First-principles data

N diffusion into the Cu(110) surface, 1.8 × 10¹⁴ N atoms/cm², from the preferred adsorption site to the preferred site up to 2.15 Å below the surface by r2SCAN+rVV10 + harmonic transition-state theory on rescaled rev-vdW-DF2 geometries and vibrations (remark: the same calculation in rev-vdW-DF2 missed its lab check) -> log10 k (k in s⁻¹) at 200 °C 4.8, log10 k (k in s⁻¹) at 300 °C 6.2, log10 k (k in s⁻¹) at 400 °C 7.2
inward migration of Si at the (100) surface of ferromagnetic Ni, θ = 1.8 Si atoms nm⁻², penetration from the preferred surface site to the preferred site 2.15–4.3 Å deep by r2SCAN+rVV10 + harmonic transition-state theory on rescaled rev-vdW-DF2 geometries and vibrations (remark: not checked against measurements; the saddle leads to a state with a displaced host atom) -> log10 k (k in s⁻¹) at 200 °C -28.1, log10 k (k in s⁻¹) at 300 °C -21.0, log10 k (k in s⁻¹) at 400 °C -16.0
outward diffusion of S at the Nb(110) surface, 1.6 S atoms/nm², from its most stable site up to 2.15 Å deep to that on the surface by BEEF-vdW + harmonic transition-state theory on rescaled rev-vdW-DF2 geometries and vibrations (remark: not checked against measurements; a host atom moved far off its site) -> log10 k (k in s⁻¹) at 200 °C 10.7, log10 k (k in s⁻¹) at 300 °C 11.1, log10 k (k in s⁻¹) at 400 °C 11.4
outward diffusion of O at the stepped Ru(10-15) surface, the most weakly bound atom of an adsorbed layer of 4.9 O atoms/nm² (5 per cell), with the others left on the surface, from its most stable site up to 2.15 Å deep to that on the surface by RPBE + harmonic transition-state theory on rescaled rev-vdW-DF2 geometries and vibrations (remark: not checked against measurements) -> log10 k (k in s⁻¹) at 200 °C 12.5, log10 k (k in s⁻¹) at 300 °C 12.6, log10 k (k in s⁻¹) at 400 °C 12.7
C in-diffusion at C49-TiSi$_{2}$(021) with Si termination, axes a < c < b, 1.2 C atoms/nm², from its most stable site on the surface to that up to 2.37 Å deep by RPBE + harmonic transition-state theory on rescaled rev-vdW-DF2 geometries and vibrations (remark: not checked against measurements; the real surface would probably be partly covered by its own adatoms) -> log10 k (k in s⁻¹) at 200 °C -3.4, log10 k (k in s⁻¹) at 300 °C -0.5, log10 k (k in s⁻¹) at 400 °C 1.5
inward Si diffusion at stepped Mo(321), θ = 1.8 Si atoms nm⁻², penetration from the preferred surface site to the preferred site 2.15–4.3 Å deep by RPBE + harmonic transition-state theory on rescaled rev-vdW-DF2 geometries and vibrations (remark: not checked against measurements; a whole plane shifted sideways, so it may depend on the slab's size; a lower route may have been missed; the saddle leads to a state with a displaced host atom) -> log10 k (k in s⁻¹) at 200 °C -57.4, log10 k (k in s⁻¹) at 300 °C -45.3, log10 k (k in s⁻¹) at 400 °C -36.7
reduced-density amorphous SiO$_{2}$, reaction Si-O + NH3 → Si-NH2 + H-O of one molecule with one Si-O bond, scission of a representative 1.61 Å bond, with 4 O around the attacked silicon and 2 Si subtending 146° at the leaving oxygen by transition-state theory on r2SCAN+rVV10 (remark: not checked against measurements; the glass is a bond-switching model; may be several orders of magnitude too high; rough, as the saddle's unstable mode wasn't resolved; the starting state may be no true minimum; no tunnelling or back reaction) -> log₁₀ k (k in s⁻¹, from the reactant complex, 25 °C) -24.7
InGaZnO$_{4}$ in non-crystalline form, reaction Zn-O + H2 → Zn-H + H-O of one molecule with one Zn-O bond, at a representative 2.05 Å Zn–O bond, with the attacked Zn coordinated by 5 O, and the leaving O by 2 In and 2 Zn at 94°, 101° and 118° to that bond by transition-state theory on r2SCAN+rVV10 (remark: not checked against measurements; a learned potential made the glass; may be several orders of magnitude too high; the search is unsure in glasses with a metal; reducing the cations instead may be far more favourable; rough, as the saddle's unstable mode wasn't resolved; no tunnelling or back reaction) -> log₁₀ k (k in s⁻¹, from the reactant complex, 25 °C) 5.8, log10 of the number of reactions per bond per second at 25 °C when equilibrated with the gas at 1 bar -22.9
F migration toward the Si-terminated (110) face of Mo$_{3}$Si from below, 10.3 F/nm² adlayer (7/cell), weakest-bound atom, 2.15–4.3 Å deep → subsurface ≤ 2.15 Å deep, most stable site of each range, rest on the surface by rev-vdW-DF2 + harmonic transition-state theory (remark: not checked against measurements) -> log10 k (k in s⁻¹) at 200 °C 9.9, log10 k (k in s⁻¹) at 300 °C 10.4, log10 k (k in s⁻¹) at 400 °C 10.8
outward diffusion of N at the stepped Rh(211) surface, the most weakly bound atom of an adsorbed layer of 5.6 N atoms/nm² (4 per cell), with the others left on the surface, from its most stable site up to 2.15 Å deep to that on the surface by BEEF-vdW + harmonic transition-state theory on rescaled rev-vdW-DF2 geometries and vibrations (remark: not checked against measurements) -> log10 k (k in s⁻¹) at 200 °C 10.5, log10 k (k in s⁻¹) at 300 °C 11.0, log10 k (k in s⁻¹) at 400 °C 11.3
H diffusion into the Al-terminated NiAl(100) surface, most weakly bound H of a 10.6 atoms/nm² adlayer (7 per cell), others left on the surface, from its most stable surface site to the most stable site up to 2.15 Å deep, no tunneling by RPBE + harmonic transition-state theory on rescaled rev-vdW-DF2 geometries and vibrations (remark: not checked against measurements) -> log10 k (k in s⁻¹) at 200 °C 5.4, log10 k (k in s⁻¹) at 300 °C 6.7, log10 k (k in s⁻¹) at 400 °C 7.6
S diffusion into the Al-terminated Al$_{3}$Ta(110) surface, θ = 1.4 S atoms nm⁻², penetration from the preferred surface site to the preferred site 2.15–5 Å deep by RPBE + harmonic transition-state theory on rescaled rev-vdW-DF2 geometries and vibrations (remark: not checked against measurements; the saddle leads to a state with a displaced host atom) -> log10 k (k in s⁻¹) at 200 °C -53.1, log10 k (k in s⁻¹) at 300 °C -41.6, log10 k (k in s⁻¹) at 400 °C -33.6